First-principles data

Al₂Cu₂Sc [I4/mmm] by r²SCAN → mean Bader charge (Sc) 1.62 e, mean Bader charge (Cu) -2.14 e, mean Bader charge (Al) 1.33 e
CsNa2VO4 [I-42m] by r²SCAN → mean Bader charge (Cs) 0.83 e, mean Bader charge (Na) 0.89 e, mean Bader charge (V) 2.23 e, mean Bader charge (O) -1.21 e